B2 MgAg in Pm-3m, #221, +3% biaxial strain in the (001) plane; DFT (LDA) (remark: doubtful: the k-mesh, or the interpolation on it, may be too coarse); mean in-plane stress, positive in tension 3.105 GPa
wurtzite GaN in P63mc, -3% biaxial strain in the (0001) plane, other dimensions held; DFT-PBEsol (remark: doubtful); mean in-plane stress, positive in tension -16.23 GPa
wurtzite zinc telluride, -3.6% biaxial strain in the (0001) plane, other dimensions held; AM05 (remark: doubtful); mean in-plane stress, positive in tension -4.821 GPa
zinc-blende ZnS in F-43m, #216, +2.4% biaxial strain in the (001) plane; DFT-PBEsol (remark: doubtful); mean in-plane stress, positive in tension 1.847 GPa
LaAlGe (lanthanum aluminum germanide) in I4_1md, #109, +3.6% biaxial strain in the (001) plane; DFT-r2SCAN; mean in-plane stress, positive in tension 3.739 GPa
cubic gallium arsenide, +4.5% biaxial strain in the (001) plane; DFT-PBEsol (remark: doubtful); mean in-plane stress, positive in tension 4.345 GPa